{"compound": "ZrHfS₄", "space_group": "C2/m", "method": "LDA", "remark": "doubtful: it includes the strain energy of another functional's geometry", "formation energy [eV/atom]": -1.70}
{"compound": "GaInPSb", "space_group": "P3m1", "method": "PBE", "lattice constant a [Å]": 4.284, "lattice constant c [Å]": 14.21}